DFT results

Formula  Symmetry  Case  Theory  Result  experiment
(010) Na3Li surface  Immm  -  r2SCAN meta-GGA  workfunction 2.86 eV  -
B31 nickel monosilicide  -  -  r2SCAN meta-GGA  shear modulus μ 92 GPa; Young's modulus 236 GPa  NiSi (Pnma): Young's modulus = 132 GPa (average for polycrystalline thin film)
Hf2GeC  P63/mmc  -  r2SCAN meta-GGA  E_form -0.89 eV atom⁻¹  -
Ca3Ni8Pt  R-3m  -  r2SCAN meta-GGA  E_form -0.26 eV atom⁻¹  -
MgZn3S4  P-43m  -  derived from HSE06, and from the study of doping limits (r2SCAN+rVV10, against HSE06's band edges)  energy difference between the n-type and p-type doping limits 3.52 eV  -
BaPr2NiO5  Immm  -  r2SCAN+U  E_form -2.96 eV atom⁻¹  -
WPd4  R-3m  -  r2SCAN meta-GGA  bulk elastic modulus 209 GPa  -
SrGa  R-3m  -  r2SCAN+rVV10  E_form -0.48 eV atom⁻¹  -
Y6SbO12  R-3  -  r2SCAN meta-GGA  elongation of the equilibrium morphology 1.01; Wulff shape flatness 1; area fraction of the dominant facet family in the Wulff shape 74 %; weighted surface energy of the Wulff shape 0.96 J m-2; formation energy of a 5-nanometer particle -3.268 eV atom⁻¹; sphericity of the equilibrium crystal shape 0.86  -
PrThCo4  F-43m  no spin  r2SCAN meta-GGA  E_form 0.15 eV atom⁻¹  -
(0001) MnCoGe surface  P63mc  -  r2SCAN meta-GGA  r2SCAN-calculated carbon adsorption energy ΔE_C 2.968 eV; CH3 adsorption energy using the regularized-restored SCAN (r²SCAN) functional 0.60 eV; r2SCAN adsorption energy of C relative to that of CH3 2.37 eV  -
Cd5Te4Se  Imm2  -  r2SCAN+rVV10  bulk elastic modulus 44 GPa  -
(310) Ru3Ir7 surface  C2/m  -  r2SCAN meta-GGA  E_surf 2.99 J m-2  -
WSe7F48  R-3  -  HSE06+D3  density 3.32 g/cm^3; decomposition energy (negative if stable) 1 meV/atom  -
HfCd  P4/nmm  -  r2SCAN meta-GGA  E_form -0.10 eV atom⁻¹  -
Ni12SiAs3  P4/mmm  -  r2SCAN meta-GGA  E_form -0.19 eV atom⁻¹  -
Li4Sn3O8  P4132  -  DD-RSH-CAM with spin-orbit coupling  computed energy band gap 6.38 eV  -
CaFe2O4  Pnma  (100) surface  r2SCAN+U+rVV10  E_surf 1.53 J m-2  -
TiNb3C3  Pm-3m  -  r2SCAN meta-GGA  density 7.02 g/cm^3; decomposition energy (negative if stable) 170 meV/atom; cohesive energy 7.27 eV atom⁻¹; N(E_F) 0.84 per eV per atom  -
In2TeSe2  R-3m  -  r2SCAN+rVV10  E_form -0.54 eV atom⁻¹  -
Cd2NiTeO6  P21/c  (010) surface  HSE06, as a correction to r2SCAN+rVV10  HSE06 ionization potential 8.20 eV; electron affinity (EA) from the HSE06 hybrid functional 5.31 eV  -
NiGaAlO4  Imma  -  r2SCAN meta-GGA  shear modulus μ 104 GPa; Young's modulus 269 GPa  -
Na3BN2  P21/c  -  r2SCAN meta-GGA  bulk elastic modulus 51 GPa  -
Y2ZnS4 thiospinel  -  -  r2SCANh  E_form -1.99 eV atom⁻¹  -